Compound & Case & Method & Remark & Result \\
\hline
amorphous InGaZnO4 & Zn atom (bonded to 5 O at 1.94 to 2.33 Å), defect-free, quenched sample 5 & r2SCAN meta-GGA & such values missed their lab check; a learned potential made the glass & C_Q (e²qQ/h) of ⁶⁷Zn -31.5 MHz; quadrupolar asymmetry parameter η_Q 0.24 \\
gas-phase reaction [Y(OMe)3]2 → 2 Y(OMe)3 & - & ωB97M(2)//PBE0-D3(BJ) & not checked against measurements & Δ_dissH(298 K) 255.8 kJ mol⁻¹ \\